Computed values

Crystal, Symmetry, Method, Atomic volume [A^3/atom]
triclinic Nb2W, "P-1, No. 2", r2SCAN meta-GGA, 17.2
monoclinic Pb2SrCs2Se4, "C2/m, No. 12", r2SCAN meta-GGA, 37.1